DFT results

Calculations on a surface Hf atom (bonded to 6 O, and to Cl of the adsorbate; 1.0 Å below the adsorbate-free surface's top heavy atom) beside reacted Si2Cl6 (split into Cl4Si2 (on O) and 2 × Cl (on Hf)) on bare monoclinic-phase HfO2 (001) substrate (0.95 nm⁻² coverage) with PBEsol ΔSCF on r2SCAN+rVV10 geometries (remark: its lab check passed, but had no case like this; the surface is metastable, as it has a lower form; its calibration, in a metal, may not carry over; other products may be lower; less sure for a transition metal in a compound) yield a binding energy Eb of the hafnium 4f7/2 level with respect to the vacuum level of the surface without adsorbates (calibrated to one measured line) of 21.89 eV.